crystal; symmetry; system; theory; remark; result
Cu₃PS₄; No. 31; interstitial Li, growth conditions giving the lowest defect formation energy; r2SCAN with HSE06 band edges; further charges may be stable; formation energy with Fermi level in mid gap 1.38 eV
Li₈N₂Se; No. 109; substitutional Si on the N site; r2SCAN with HSE06 band edges; further charges may be stable; "unpaired electrons (charge +3) 0.00; unpaired electrons (charge 0) 1; unpaired electrons (charge -1) 0.00"
ZnₓMg₁₋ₓTiO₃ (x = 0.875); No. 148; random solid solution; HSE06; -; computed band gap 4.8 eV
CaMn(CO3)2; R-3; -; r2SCAN+U; -; net moment 0.0 μB/atom